HSE06+D3 gives Hf2ZrTiSe8 (P2/m, monoclinic) an average spacing between neighboring layers of 6.286 Å.

HSE06+D3 gives Bi2Sb4SeTe8 (Cm, monoclinic) an average spacing between neighboring layers of 10.28 Å.

HSE06+D3 predicts that TaMoReS6 (Cm) has an average spacing between neighboring layers of 6.289 Å.

r2SCAN+D3(BJ) predicts that TaS5 (P2_1/m, monoclinic) has an average spacing between neighboring layers of 6.250 Å.

r2SCAN+D3(BJ) predicts that TaSn2S4Se2 (C2/m, monoclinic) has an average spacing between neighboring layers of 5.981 Å.

r2SCAN+D3(BJ) predicts that In8Te2Se3S3 (Cm, monoclinic) has an average spacing between neighboring layers of 8.501 Å.

HSE06+D3 predicts that Ga6Te5Se (Cm) has an average spacing between neighboring layers of 7.558 Å.

HSE06+D3 predicts that ordered HfS1.5Te0.5 (C2/m, monoclinic) has an average spacing between neighboring layers of 6.301 Å.

r2SCAN+D3(BJ) predicts that Hf2NbTe6 (C2/m, monoclinic) has an average spacing between neighboring layers of 6.989 Å.

HSE06+D3 predicts that PtSSe (Cm) has an average spacing between neighboring layers of 5.195 Å.

r2SCAN+rVV10 gives CrAlSe3 (P2_1/m, monoclinic) an average spacing between neighboring layers of 10.08 Å.

r2SCAN+D3(BJ) gives TaWS3Se (Pm, monoclinic) an average spacing between neighboring layers of 6.182 Å.

HSE06+D3 gives Al2Te5 (C2/m) an average spacing between neighboring layers of 6.931 Å.

r2SCAN+D3(BJ) gives Hf2TiSe4Te2 (Cm, monoclinic) an average spacing between neighboring layers of 6.434 Å.

r2SCAN+D3(BJ) predicts that TaSn3SSe7 (Pm, monoclinic) has an average spacing between neighboring layers of 6.167 Å.

r2SCAN+D3(BJ) predicts that Mo5S7SeTe2 (Cm, monoclinic) has an average spacing between neighboring layers of 6.510 Å.

r2SCAN+D3(BJ) predicts that PtNb2Se6 (C2/m, monoclinic) has an average spacing between neighboring layers of 6.183 Å.

r2SCAN+D3(BJ) predicts that NbPdTe2 (P2_1/c, monoclinic) has an average spacing between neighboring layers of 7.294 Å.

r2SCAN+rVV10 predicts that an ultrathin sheet of ordered GeSe0.5Te0.5 (Pmc2_1, orthorhombic) (4-layer slab) (remark: doubtful: the cells may differ in a second way, such as a distortion that only some of them made, so their differences needn't come from the stated change) has an average spacing between neighboring layers of 6.014 Å.

r2SCAN+D3(BJ) gives PtPdSe4 (C2/m, monoclinic) an average spacing between neighboring layers of 4.995 Å.

r2SCAN+rVV10 predicts that SrGe2I6 (C2/m) has an average spacing between neighboring layers of 7.013 Å.

HSE06+D3 gives Hf4TiSSe9 (Cm) an average spacing between neighboring layers of 6.285 Å.

r2SCAN+D3(BJ) predicts that Ta2WS5Se (Cm, monoclinic) has an average spacing between neighboring layers of 6.147 Å.

r2SCAN+rVV10 predicts that a sheet of CoS2O6F2 (P-3) (2 layers) (remark: doubtful) has an average spacing between neighboring layers of 6.701 Å.

r2SCAN+D3(BJ) gives WMo4Se10 (Cm) an average spacing between neighboring layers of 6.501 Å.

HSE06+D3 gives InSbS (Cm, monoclinic) an average spacing between neighboring layers of 6.567 Å.

HSE06+D3 gives AgCrO3F (C2/m, monoclinic) an average spacing between neighboring layers of 4.938 Å.

HSE06+D3 predicts that Sc2BiSbTe6 (Cm, monoclinic) has an average spacing between neighboring layers of 10.37 Å.

r2SCAN+D3(BJ) predicts that USeO5 (P21/m) has an average spacing between neighboring layers of 5.336 Å.

HSE06+D3 gives ordered In0.25Ga0.75Se (P2/m, monoclinic) an average spacing between neighboring layers of 8.330 Å.

r2SCAN+D3(BJ) gives Pd3NiSe8 (C2/m, monoclinic) an average spacing between neighboring layers of 4.897 Å.

HSE06+D3 predicts that ordered Hf0.5Zr0.5S2 (C2/c, monoclinic) has an average spacing between neighboring layers of 6.018 Å.